Relaxed structures from a DFT study of Mo on W's site next to interstitial H in WS2 (P63/mmc); 2H polytype, at the measured lattice

They can include metastable forms, forms that only their symmetry keeps from distorting, and reference structures, such as a clean host or a free molecule. Many lattices were held, and may come from another functional. Learned potentials proposed many of the starting structures, and made any amorphous part.

A supercell with the defect (1 H, 1 Mo, 48 S and 23 W atoms, net moment 1 μB), relaxed in r2SCAN:
73
Lattice="-9.459 5.4612 0 -9.459 -5.4612 0 3.153 0 12.323" pbc="T T T"
S -7.878 -4.558 1.522
S -12.608 -1.828 1.521
S -9.455 -1.828 1.521
S -6.302 -1.826 1.519
S -3.148 -1.827 1.521
S -14.184 0.904 1.521
S -11.035 0.898 1.532
S -7.88 0.904 1.521
S -4.726 0.904 1.52
S -1.573 0.904 1.522
S -9.452 3.64 1.533
S -6.301 3.634 1.52
W -9.454 -3.648 3.086
W -6.301 -3.647 3.085
W -14.183 -0.918 3.085
W -11.031 -0.922 3.09
W -7.878 -0.917 3.084
W -4.725 -0.917 3.085
W -1.573 -0.916 3.089
W -12.609 1.814 3.088
W -9.453 1.813 3.09
W -6.301 1.814 3.085
W -3.149 1.813 3.086
W -7.873 4.546 3.09
S -6.303 -1.826 4.649
S -7.877 -4.555 4.651
S -12.609 -1.828 4.652
S -9.453 -1.828 4.652
S -3.15 -1.826 4.652
S -14.186 0.903 4.651
S -11.033 0.903 4.653
S -7.877 0.903 4.651
S -4.727 0.904 4.65
S -1.573 0.905 4.651
S -9.454 3.636 4.653
S -6.299 3.633 4.651
S -4.724 -0.931 7.646
S -3.128 1.833 7.645
S -9.449 -3.629 7.665
S -6.303 -3.637 7.671
S -14.191 -0.913 7.679
S -11.032 -0.906 7.672
S -7.878 -0.898 7.678
S -1.575 -0.906 7.665
S -12.612 1.814 7.666
S -9.456 1.823 7.672
S -6.311 1.828 7.698
S -7.879 4.555 7.672
W -7.883 -4.54 9.232
W -12.612 -1.821 9.236
W -9.455 -1.812 9.236
W -6.301 -1.812 9.236
W -3.156 -1.822 9.224
W -14.189 0.912 9.235
W -11.039 0.914 9.233
Mo -4.694 0.894 9.178
W -1.571 0.923 9.224
W -9.462 3.649 9.232
W -7.893 0.923 9.253
W -6.317 3.653 9.253
S -9.46 -3.633 10.798
S -6.304 -3.634 10.799
S -14.179 -0.905 10.804
S -11.036 -0.908 10.799
S -7.879 -0.912 10.804
S -4.724 -0.9 10.783
S -1.582 -0.9 10.789
S -12.614 1.826 10.797
S -9.478 1.831 10.802
S -3.154 1.818 10.783
S -7.896 4.573 10.801
S -6.394 1.877 10.902
H -7.273 2.384 11.872

A supercell with the defect (1 H, 1 Mo, 48 S and 23 W atoms, net moment 1 μB), relaxed in HSE06:
73
Lattice="-9.459 5.4612 0 -9.459 -5.4612 0 3.153 0 12.323" pbc="T T T"
S -7.877 -4.563 1.535
S -12.607 -1.835 1.535
S -9.455 -1.834 1.534
S -6.302 -1.832 1.533
S -3.148 -1.833 1.536
S -14.184 0.898 1.535
S -11.034 0.893 1.545
S -7.879 0.898 1.535
S -4.725 0.898 1.534
S -1.573 0.897 1.535
S -9.452 3.634 1.546
S -6.301 3.628 1.534
W -9.453 -3.654 3.087
W -6.301 -3.653 3.086
W -14.183 -0.924 3.087
W -11.03 -0.928 3.091
W -7.878 -0.923 3.086
W -4.725 -0.923 3.087
W -1.573 -0.922 3.091
W -12.609 1.808 3.09
W -9.453 1.807 3.092
W -6.301 1.807 3.086
W -3.149 1.807 3.087
W -7.873 4.54 3.091
S -7.877 -4.561 4.641
S -12.609 -1.834 4.641
S -9.452 -1.834 4.64
S -6.302 -1.832 4.638
S -3.15 -1.832 4.641
S -14.186 0.897 4.64
S -11.032 0.896 4.642
S -7.876 0.897 4.64
S -4.726 0.898 4.64
S -1.572 0.899 4.64
S -9.453 3.63 4.642
S -6.299 3.627 4.641
S -9.448 -3.622 7.676
S -6.304 -3.632 7.683
S -14.192 -0.908 7.692
S -11.032 -0.9 7.684
S -7.879 -0.891 7.692
S -4.726 -0.931 7.653
S -1.575 -0.9 7.674
S -12.612 1.818 7.677
S -9.456 1.827 7.684
S -6.309 1.833 7.714
S -3.125 1.843 7.654
S -7.877 4.56 7.684
W -7.883 -4.535 9.232
W -12.612 -1.813 9.236
W -9.455 -1.807 9.236
W -6.304 -1.807 9.236
W -3.156 -1.817 9.221
W -14.189 0.917 9.235
W -11.039 0.919 9.233
Mo -4.687 0.895 9.168
W -1.571 0.929 9.22
W -9.463 3.655 9.23
W -7.894 0.927 9.255
W -6.316 3.661 9.254
S -9.461 -3.629 10.784
S -6.305 -3.629 10.787
S -14.178 -0.898 10.792
S -11.035 -0.901 10.787
S -7.879 -0.909 10.793
S -4.723 -0.892 10.766
S -1.584 -0.894 10.773
S -12.614 1.833 10.783
S -9.48 1.838 10.789
S -3.157 1.822 10.765
S -7.898 4.58 10.788
S -6.406 1.89 10.9
H -7.279 2.393 11.855

A supercell with the defect (1 H, 1 Mo, 48 S and 23 W atoms, net moment 1 μB), relaxed in PBEsol:
73
Lattice="-9.459 5.4612 0 -9.459 -5.4612 0 3.153 0 12.323" pbc="T T T"
S -7.877 -4.562 1.519
S -12.606 -1.832 1.518
S -9.454 -1.831 1.518
S -6.301 -1.83 1.517
S -3.146 -1.831 1.517
S -14.183 0.9 1.519
S -11.033 0.898 1.525
S -7.878 0.9 1.518
S -4.725 0.9 1.517
S -1.572 0.9 1.519
S -9.455 3.634 1.526
S -6.3 3.631 1.517
W -9.453 -3.652 3.084
W -6.3 -3.651 3.083
W -14.181 -0.922 3.083
W -11.03 -0.924 3.088
W -7.877 -0.921 3.082
W -4.723 -0.921 3.084
W -1.572 -0.92 3.086
W -12.607 1.811 3.085
W -9.453 1.809 3.087
W -6.3 1.81 3.083
W -3.148 1.809 3.084
W -7.873 4.541 3.087
S -7.876 -4.56 4.65
S -6.301 -1.829 4.648
S -14.184 0.9 4.649
S -7.876 0.9 4.649
S -4.726 0.9 4.649
S -1.572 0.901 4.65
S -6.299 3.63 4.65
S -12.607 -1.832 4.651
S -9.452 -1.831 4.65
S -3.149 -1.83 4.651
S -11.031 0.9 4.651
S -9.454 3.632 4.651
S -9.452 -3.626 7.666
S -6.305 -3.631 7.671
S -14.192 -0.909 7.676
S -11.036 -0.903 7.673
S -7.879 -0.896 7.676
S -4.723 -0.914 7.656
S -1.577 -0.902 7.666
S -12.613 1.82 7.668
S -9.458 1.827 7.67
S -6.311 1.831 7.694
S -3.139 1.828 7.654
S -7.881 4.559 7.67
W -7.884 -4.538 9.233
W -12.614 -1.821 9.236
W -9.457 -1.809 9.237
W -6.3 -1.806 9.237
W -3.156 -1.817 9.229
W -14.19 0.916 9.236
W -11.038 0.919 9.235
Mo -4.707 0.905 9.196
W -1.573 0.925 9.228
W -9.463 3.652 9.234
W -6.318 3.655 9.25
W -7.893 0.927 9.251
S -9.46 -3.63 10.8
S -6.305 -3.63 10.8
S -14.181 -0.901 10.804
S -11.038 -0.905 10.8
S -7.88 -0.908 10.804
S -4.724 -0.896 10.789
S -1.581 -0.898 10.793
S -12.615 1.829 10.799
S -9.47 1.837 10.807
S -3.155 1.82 10.789
S -7.894 4.569 10.805
S -6.389 1.877 10.88
H -7.275 2.388 11.911

A supercell with the defect (1 H, 1 Mo, 48 S and 23 W atoms, net moment 1 μB), relaxed in RPBE:
73
Lattice="-9.459 5.4612 0 -9.459 -5.4612 0 3.153 0 12.323" pbc="T T T"
S -7.877 -4.56 1.504
S -12.607 -1.831 1.504
S -9.455 -1.83 1.503
S -6.302 -1.829 1.501
S -3.147 -1.83 1.504
S -14.184 0.901 1.504
S -11.035 0.896 1.514
S -7.879 0.902 1.503
S -4.726 0.901 1.502
S -1.573 0.901 1.504
S -9.453 3.638 1.515
S -6.301 3.632 1.503
W -9.453 -3.651 3.085
W -6.3 -3.65 3.084
W -14.182 -0.921 3.085
W -11.03 -0.925 3.09
W -7.878 -0.92 3.083
W -4.724 -0.92 3.084
W -1.573 -0.919 3.088
W -12.608 1.812 3.088
W -9.453 1.81 3.089
W -6.301 1.811 3.084
W -3.149 1.81 3.085
W -7.873 4.543 3.09
S -7.877 -4.557 4.668
S -12.609 -1.831 4.668
S -9.452 -1.83 4.668
S -6.302 -1.828 4.665
S -3.15 -1.828 4.668
S -14.186 0.901 4.667
S -11.032 0.9 4.669
S -7.876 0.901 4.667
S -4.726 0.901 4.666
S -1.572 0.903 4.667
S -9.454 3.634 4.669
S -6.299 3.631 4.668
S -9.451 -3.627 7.649
S -4.722 -0.921 7.633
S -1.575 -0.903 7.649
S -3.134 1.83 7.632
S -6.304 -3.633 7.655
S -14.192 -0.911 7.661
S -11.034 -0.905 7.656
S -7.878 -0.896 7.66
S -12.612 1.818 7.651
S -9.456 1.825 7.655
S -6.31 1.83 7.677
S -7.879 4.557 7.655
W -7.883 -4.538 9.232
W -12.614 -1.822 9.235
W -9.456 -1.81 9.236
W -6.3 -1.806 9.235
W -3.155 -1.819 9.226
W -14.19 0.915 9.236
W -11.039 0.917 9.234
Mo -4.7 0.901 9.183
W -1.572 0.924 9.226
W -9.462 3.651 9.233
W -7.89 0.926 9.252
W -6.316 3.653 9.251
S -9.46 -3.631 10.815
S -6.304 -3.63 10.815
S -14.18 -0.903 10.82
S -11.038 -0.907 10.815
S -7.879 -0.909 10.82
S -4.724 -0.893 10.801
S -1.581 -0.899 10.808
S -12.614 1.828 10.815
S -9.474 1.834 10.82
S -3.157 1.818 10.801
S -7.894 4.572 10.819
S -6.391 1.877 10.91
H -7.283 2.391 11.89
